Simulation summary

| crystal | system | theory | remark | result |
|---|---|---|---|---|
| the gas-phase reaction Ge(dmap)2 → Ge(dmap) + dmap | dmap: 1-dimethylamino-2-propoxo | a collision-limit estimate on ωB97M-V//PBE0-D3(BJ) | not checked against measurements | upper bound on log10(k∞/s⁻¹) at 200 °C -23.0; upper bound on log10(k∞/s⁻¹) at 300 °C -15.2; upper bound on log10(k∞/s⁻¹) at 400 °C -9.7 |
| uncovered (110) face of molybdenum | F atom (bonded to 2 Mo of the surface) of the adsorbed product of the step WF5* → WF4* + F* (earlier: WF6 dissociates at its bond to F), coverage = 0.89/nm2 | PBEsol ΔSCF on r2SCAN+rVV10 geometries | not checked against measurements; the product may have lower forms | F 1s binding energy shift relative to F bonded to W in gas-phase WF₆ (work function of the adsorbate-free surface added) -4.36 eV |
| 2H⁺/2e⁻ reduction of [Pt(OH)₅(H₂O)]⁻ to [Pt(OH)₃(H₂O)]⁻ and 2 H₂O in water | - | ωB97M-V/SMD//B3LYP-D4 with no outer waters | this method missed its lab check; the method's mean absolute error on like measurements is 0.49 V | standard electrode potential vs SHE 0.93 V |
| Si | substitutional Zn, -2 charge state, 1 × 10²⁰ defects per cm³, at 300 K within the relaxation time approximation, excluding scattering by free carriers | HSE06 (partly with r2SCAN force constants) + T-matrix and Boltzmann transport | the same calculation in r2SCAN missed its lab check on dopants that give free carriers | phonon frequency at 50% cumulative lattice thermal conductivity 1.5 THz; Λ_ph at 50% cumulative κ_ph 1900 nm |
| isolated neutral H–B diatomic system | lowest electronic state found, relative to the separated-atom limit | scalar-relativistic PBE0 | not checked against measurements | interatomic potential energy U(r) at r = 0.05 Å 1125.9 eV; interatomic potential energy U(r) at r = 0.07 Å 733.6 eV; interatomic potential energy U(r) at r = 0.1 Å 453.0 eV; interatomic potential energy U(r) at r = 0.125 Å 330.2 eV; interatomic potential energy U(r) at r = 0.15 Å 252.9 eV; interatomic potential energy U(r) at r = 0.2 Å 162.9 eV |
| bare AlN (101̄0) substrate | C atom (bonded to H and 2 C; C-C 1.38 to 1.39 Å; one of 2 alike) of intact adsorbed pyridine, coverage = 1.08/nm2 | r2SCAN ΔSCF on r2SCAN+rVV10 geometries | not checked against measurements; less sure, as electrons probably drifted into a level that the hole pulls down | core-level C 1s binding-energy shift (relative to C bonded to H and 2 C in gaseous pyridine, 1.39 and 1.39 Å from its heavy neighbours) 0.22 eV; final-state (screening) part of the C 1s shift (relative to C bonded to H and 2 C in gaseous pyridine, 1.39 and 1.39 Å from its heavy neighbours) -1.28 eV |
| outward diffusion of N at the Al-terminated Al3Ta(110) surface | 1.4 N atoms/nm², from its most stable site 2.15 to 4.3 Å deep to that up to 2.15 Å deep | BEEF-vdW + harmonic transition-state theory on rescaled rev-vdW-DF2 geometries and vibrations | not checked against measurements | log₁₀ rate constant (s⁻¹) at 200 °C 2.1; log₁₀ rate constant (s⁻¹) at 300 °C 4.0; log₁₀ rate constant (s⁻¹) at 400 °C 5.3 |
| H₃O⁺-mediated Si–N bond hydrolysis in Si(OH)₃–NHCH₃ (SiCN cluster model) in aqueous solution | 3 additional explicit water molecules, 1 M etchant, associative mechanism | r2SCAN-D4/SMD//B3LYP-D4 | this method missed its lab check; ωB97M-V's Si-N barriers are far below those from measured etch rates | activation free energy at 25 °C (largest rise from the reactants or any earlier minimum) 31.0 kJ mol⁻¹; log10(k_Eyring/s⁻¹) per bond at 25 °C with 1 mol/L etchant 7.4 |
| gaseous Mn(SiH3)(CO)5 | - | ωB97M-V//PBE0-D3(BJ) | - | spin multiplicity of the lowest-energy spin state 1 |
| amorphous InGaZnO4 | In atom (neighbours O at 2.06, 2.10, 2.18, 2.22 and 2.26 Å; nearest metal Zn at 3.11 Å; 4.61 Å from the defect) at an O vacancy (charge +1; the missing O was bonded to 3 In and 1 Zn; nearest metals Zn at 1.8 Å, In at 2.0 Å, In at 2.3 Å, In at 2.5 Å and Ga at 3.6 Å) | DFT-r2SCAN | not checked against measurements; a learned potential made the glass; this method's Ga and In couplings were 30 to 70% too small in two measured radicals; the isotropic part lacks core polarization; this form is never the stable one in HSE06 | isotropic hyperfine parameter a for In-115 158 MHz; smallest-magnitude principal value of the ¹¹⁵In hyperfine tensor 155 MHz; principal ¹¹⁵In hyperfine coupling constant of intermediate magnitude 156 MHz; principal hyperfine parameter A_ii of ¹¹⁵In (largest in magnitude) 164 MHz |
| TiN | Si at the Ti position | RPBE | not checked against measurements | principal value of the isotropic elastic dipole tensor, P (positive = expansive) -4.0 eV |
| amorphous In-Ga-Zn-O (In:Ga:Zn = 5:1:6) | Ga atom (bonded to 4 O; 3.50 Å from the defect) at an O vacancy holding two H (charge 0; as two H on metals; the missing O was bonded to 3 In; nearest metals In at 2.0 Å, In at 2.4 Å, In at 2.5 Å, In at 2.6 Å and In at 3.1 Å) | DFT-r2SCAN | not checked against measurements; a learned potential made the glass; includes a lasting rearrangement of the glass; with the core hole its sign may differ | Ga 1s BE shift (initial state only) vs. mean Ga BE of the defect-free film -0.27 eV; defect-induced initial-state shift in the Ga 1s binding energy of the same atom -0.10 eV |